When Ru2RaXe5F22 (Fmmm, no. 69) is calculated with r²SCAN, the average volume per atom is 19.5 A^3/atom.
We ran r²SCAN on AlZn2Ca2 (Immm, no. 71) and found that its average volume per atom is 22.8 A^3/atom.
When CuRh3B2 (Ibam, no. 72) is calculated with r²SCAN, the average volume per atom is 11.5 A^3/atom.
When Y2ScMg3 (P4/mmm) is calculated with r²SCAN, the average volume per atom is 26.3 A^3/atom.